Computed values

Calculations on the (11-20) surface of CoAg2Cu (R3m) (8.1 Å film) with PBEsol yield a specific surface energy of 1.26 J/m².

Calculations on tetragonal Fe$_{2}$Al (0 0 1) (#141) (film 11.2 angstroms in thickness) with HSE06 (remark: doubtful: it includes the strain energy of another functional's geometry) yield a specific surface energy of 1.84 J/m².

Calculations on the (010) surface of MgZn4Se4Te (Imm2) (6.1 Å film) with LDA (remark: doubtful: it includes the strain energy of another functional's geometry) yield a specific surface energy of 0.58 J/m².

Calculations on tetragonal RhCo$_{4}$Al$_{5}$ (1 1 0) (#123) (film 8.1 angstroms in thickness) with HSE06 (remark: doubtful: it includes the strain energy of another functional's geometry) yield a specific surface energy of 2.37 J/m².

Calculations on rhombohedral CdSn$_{3}$Se$_{4}$ (10-10) (#166) (film 3.6 angstroms in thickness) with PET-OMat-S (machine-learned potential) yield a specific surface energy of 0.27 J/m².

Calculations on the (010) surface of V5Ge (Cmmm) (6.1 Å film) with HSE06 (remark: doubtful: it includes the strain energy of another functional's geometry) yield a specific surface energy of 3.40 J/m².

With HSE06, we obtain for monoclinic Cd$_{2}$Zn$_{3}$Se$_{2}$Te$_{3}$ (0 1 0) (#8) (film 8.6 angstroms in thickness) a specific surface energy of 0.27 J/m².

With PBEsol, we obtain for orthorhombic Li$_{2}$ZnGeO$_{4}$ (0 1 0) (#31) (film 11.0 angstroms in thickness) a specific surface energy of 0.49 J/m².

With r2SCAN, we obtain for tetragonal LaPd$_{2}$GaGe (1 0 0) (#129) (film 6.5 angstroms in thickness) a specific surface energy of 1.22 J/m².

With PET-OMat-S (machine-learned potential), we obtain for the (100) surface of CrB (Cmcm) (8.7 Å film) a specific surface energy of 3.91 J/m².

With optB88-vdW, we obtain for the (11-20) surface of Ir2Co5 (R-3m) (6.5 Å film) (remark: doubtful: it includes the strain energy of another functional's geometry) a specific surface energy of 2.83 J/m².

With HISS, we obtain for monoclinic Y$_{2}$Ni$_{2}$Cu$_{3}$ (1 0 0) (#12) (film 4.4 angstroms in thickness) (remark: doubtful: it includes the strain energy of another functional's geometry) a specific surface energy of 1.07 J/m².

With HSE06, we obtain for monoclinic Tl$_{2}$ZrSe$_{3}$ (0 1 0) (#11) (film 8.0 angstroms in thickness) a specific surface energy of 0.25 J/m².

With HSE06, we obtain for rhombohedral BaSrNCl (11-20) (#160) (film 15.7 angstroms in thickness) a specific surface energy of 0.56 J/m².

With HSE12s, we obtain for orthorhombic Ti$_{5}$In (1 0 0) (#65) (film 8.2 angstroms in thickness) (remark: doubtful: it includes the strain energy of another functional's geometry) a specific surface energy of 1.90 J/m².

With PBEsol, we obtain for the (11-20) surface of La2Zr3Zn2 (R3m) (7.6 Å film) a specific surface energy of 1.24 J/m².

Calculations on hexagonal Ti$_{3}$Co$_{2}$Au$_{3}$ (10-10) (#189) (film 5.9 angstroms in thickness) with EAM (force field) yield a specific surface energy of 1.51 J/m².

Calculations on rhombohedral Sr$_{4}$HgPb$_{2}$ (10-11) (#166) (film 9.6 angstroms in thickness) with r2SCAN+rVV10 (remark: doubtful: it includes the strain energy of another functional's geometry) yield a specific surface energy of 0.84 J/m².

With PET-MAD-S 1.6 (machine-learned potential), we obtain for tetragonal NaMg$_{2}$InSe$_{4}$ (1 0 0) (#121) (film 12.5 angstroms in thickness) a specific surface energy of 0.65 J/m².

With HISS, we obtain for the (11-20) surface of BaLa2Pt (R-3m) (8.4 Å film) (remark: doubtful: it includes the strain energy of another functional's geometry) a specific surface energy of 0.67 J/m².

Calculations on the (110) surface of PdAu3Al (C2/m) (11.4 Å film) with PBEsol yield a specific surface energy of 1.35 J/m².

Calculations on trigonal Pt$_{2}$PdTe$_{6}$ (10-10) (#162) (film 12.1 angstroms in thickness) with r2SCAN yield a specific surface energy of 0.78 J/m².

With PET-OMAD-S (machine-learned potential), we obtain for orthorhombic LaBiTe (1 0 0) (#62) (film 16.0 angstroms in thickness) a specific surface energy of 0.82 J/m².

Calculations on the (010) surface of Mg3LaY2Ir3 (Amm2) (12.5 Å film) with vdW-DF-C09 (remark: doubtful: it includes the strain energy of another functional's geometry) yield a specific surface energy of 1.68 J/m².

Calculations on the (010) surface of Ga3Al2NP4 (Cm) (3.7 Å film) with r2SCAN+D3(BJ) (remark: doubtful: it includes the strain energy of another functional's geometry) yield a specific surface energy of 0.81 J/m².

Calculations on tetragonal YCuOSe (1 0 0) (#129) (film 3.8 angstroms in thickness) with WC (remark: doubtful: it includes the strain energy of another functional's geometry) yield a specific surface energy of 0.88 J/m².

With r2SCAN, we obtain for rhombohedral VCoSi (11-20) (#166) (film 5.6 angstroms in thickness) a specific surface energy of 2.02 J/m².

With r2SCAN+SOC, we obtain for cubic CaPtP (1 1 0) (#198) (film 8.7 angstroms in thickness) a specific surface energy of 1.03 J/m².

Calculations on tetragonal Sc$_{4}$TiN$_{5}$ (1 1 0) (#139) (film 6.6 angstroms in thickness) with PBEsol yield a specific surface energy of 1.35 J/m².

Calculations on monoclinic ScBi$_{3}$S$_{6}$ (0 0 1) (#11) (film 11.0 angstroms in thickness) with optPBE-vdW (remark: doubtful: it includes the strain energy of another functional's geometry) yield a specific surface energy of 0.38 J/m².

With r2SCAN, we obtain for tetragonal MoPtNi$_{2}$ (1 0 0) (#119) (film 3.6 angstroms in thickness) a specific surface energy of 2.67 J/m².

Calculations on orthorhombic NaCuZrTe$_{3}$ (1 0 0) (#62) (film 22.1 angstroms in thickness) with SCAN+rVV10 (remark: doubtful: it includes the strain energy of another functional's geometry) yield a specific surface energy of 0.29 J/m².